DFT results

At the PBE+D3(BJ) level, an atomically thin sheet of monoclinic As2Ge3P4Si3 [Cm] (layer count 1) (remark: doubtful) shows a conduction band minimum below the vacuum level of 3.9 eV.

At the DFT (PBE) level, Mn_Fe in cubic LaFe4P12 (lanthanum iron phosphide) [Im-3] (Mn doping level: 25%) shows a lattice parameter along the a axis of 7.874 Å, an average nearest-neighbor distance at the 6-coordinate dopant site of 2.323 Å and an atomic volume change ΔΩ/Ω0 of 1.848 %.

At the DFT (PBEsol) level, Ge_As (site 1 of 2) in monoclinic Al7As2P2Sb3 [Cm] (on 1 of 6 sublattice sites) shows a calculated width of the largest electronic gap close to EF of 0.592 eV and a calculated highest occupied to lowest unoccupied eigenvalue gap of 0.000 eV.

At the SevenNet-l3i5 (machine-learned potential) level, Cd_Ca in rhombohedral CaNiH3 (calcium nickel hydride) [R-3m] (on 1 of 7 sublattice sites) shows a substitutional energy of 2.5 eV.